DFT results

gallium zinc oxide (amorphous, 5 Ga per 1 Zn), Ga atom (bonded to 4 O at 1.79 to 1.89 Å) (the lower in coupling of 2 such), pristine structure from quench run 8 / r2SCAN with semicore states (remark: such values missed their lab check; a learned potential made the glass; the sign means little, as η is near 1) / ⁷¹Ga quadrupolar coupling constant C_Q -21.3 MHz
amorphous In-Ga oxide (In:Ga = 1:5), Ga atom (bonded to 4 O; 2.89 Å from the defect) at an O vacancy holding one H (charge -1; as H on metal; the missing O was bonded to 1 In and 2 Ga; nearest metals Ga at 1.6 Å, In at 1.7 Å, Ga at 2.2 Å, Ga at 3.3 Å and In at 3.4 Å) / HSE06 on r2SCAN geometries (remark: such values missed their lab check; a learned potential made the glass; metals trap two of the electrons, and in HSE06 such forms are almost never as stable as charge +1; includes a lasting rearrangement of the glass) / ⁷¹Ga quadrupolar coupling constant C_Q 7.6 MHz
amorphous In-Ga oxide (In:Ga = 1:2), Ga atom (bonded to 4 O; 3.80 Å from the defect) at an O vacancy holding two H (charge +2; as one H on metal and a hydroxyl; the missing O was bonded to 1 In and 2 Ga; nearest metals Ga at 1.9 Å, In at 2.2 Å, Ga at 2.5 Å, Ga at 2.8 Å and Ga at 3.6 Å) / HSE06 on r2SCAN geometries (remark: such values missed their lab check; a learned potential made the glass) / ⁷¹Ga quadrupolar coupling constant C_Q 21.5 MHz